Calculated properties

Calculations on TiAl in P-3m1 (4 + 4 superlattice) with DFT-PBE yield a volume of 17 Å³/atom.